[spin-polarised G0W0@HSE06] wolframite-type manganese molybdate, start: HSE06: onset of empty d states above EC in HSE06-based G0W0 = 0.00 eV